reaction Mo(C6H6)2* + O* → Mo(cyclo[CCHCHCHCHCH])(C6H6)* + OH* on Mo(110) precovered with 4.6 O per nm², 1.75 nm² of surface per periodic cell
functional: r2SCAN+rVV10//rev-vdW-DF2
remark: the same calculation in rev-vdW-DF2 missed its lab check on clean surfaces' barriers; the clean surface's cell may differ in width
ΔE_a,app (covered − clean), with gas-phase reference states: 0.52 eV

the reaction H2* + Cl* → HCl* + H* on Rh(111) precovered with 7.0 Cl per nm², 1.01 nm² cell
functional: RPBE//rev-vdW-DF2
remark: it binds differently on the clean surface; the clean surface's value is doubtful
ΔE_a,app (covered − clean), with gas-phase reference states: 1.19 eV

reaction Ru(EtCp)2* + H* → Ru(EtCp)* + EtCpH* on Ru(0001) precovered with 5.0 H per nm², 1.59 nm² cell, EtCpH: 1-ethylcyclopentadiene
functional: RPBE//rev-vdW-DF2
remark: the search may have missed a lower arrangement of the layer; the clean surface's value is doubtful; only an estimate, as no saddle converged; the clean surface's cell may differ in width; it binds differently on the clean surface
ΔE_a,app (covered − clean), with gas-phase reference states: 0.44 eV